Simulation summary

| Compound | Space group | Functional | Vibrational contribution to the free energy at 50 K [meV per atom] | Vibrational contribution to the free energy at 100 K [meV per atom] | Vibrational contribution to the free energy at 200 K [meV per atom] | Vibrational contribution to the free energy at 298 K [meV per atom] | Vibrational contribution to the free energy at 600 K [meV per atom] | Vibrational contribution to the free energy at 1000 K [meV per atom] |
|---|---|---|---|---|---|---|---|---|
| Tl2MnSnTe4 (thallium manganese tin telluride) | I-42m | r²SCAN+rVV10 | 13 | 2 | -35 | -83 | -277 | -595 |
| CuAlTeSe | I212121 | DFT-r2SCAN | 31 | 26 | 5 | -27 | -168 | -413 |
| MgScO(BO3) | Pnma | DFT-r2SCAN | 92 | 92 | 86 | 75 | 8 | -132 |
| GdBiO3 (gadolinium bismuth oxide) | R-3 | DFT-r2SCAN | 47 | 44 | 29 | 5 | -108 | -316 |
| BiZnO2F | P4mm | r²SCAN+rVV10 | 50 | 47 | 33 | 10 | -99 | -301 |
| Y2VO4(AsO4) | I-4m2 | DFT-r2SCAN | 73 | 72 | 63 | 47 | -37 | -202 |
| MgV4O10 (magnesium vanadium oxide) | Amm2 | r²SCAN+U | 77 | 76 | 67 | 52 | -29 | -190 |
| intermetallic BaCaAgBi | F-43m | r²SCAN+rVV10 | 12 | 2 | -34 | -82 | -274 | -589 |
| Sr3AgSbO6 | R-3c | DFT-r2SCAN | 51 | 48 | 34 | 11 | -97 | -297 |
| Mn3Ge (manganese germanide) | Pmmn | DFT-r2SCAN | 32 | 30 | 13 | -14 | -141 | -369 |
| sillenite-type Bi12SiO20 | - | DFT-r2SCAN | 52 | 48 | 32 | 7 | -108 | -316 |
| RbNb2PS10 | Pc | DFT-r2SCAN | 46 | 42 | 26 | 1 | -116 | -330 |